Calculated properties

Q: What does r2SCAN meta-GGA give for Co substituting for W in δ-WN in P-6m2 (1 in 18)?
A: The substitution energy is -1.10 eV.